Calculated properties

Within GGA-PBE, a (010) slab of scandium indium nitride ScInN₂ (C2/m, monoclinic) (8.2 Å film) is found to have a surface energy per unit area of 2.02 J m-2.
Within TPSS, the AlBN₂ (010) surface (Pmc2₁, orthorhombic) (15.0 Å film) (remark: doubtful: it includes the strain energy of another functional's geometry) is found to have a surface energy per unit area of 2.88 J m-2.